DFT results

formula, space group, method, polycrystalline shear modulus in the Voigt-Reuss-Hill approximation [GPa], E_VRH [GPa], C11 [GPa], C12 [GPa], C13 [GPa], C33 [GPa]
Cd4MgS2Te3, "R3m, No. 160", PBEsol, 14.30, 38.84, 67.84, 34.75, 32.08, 76.09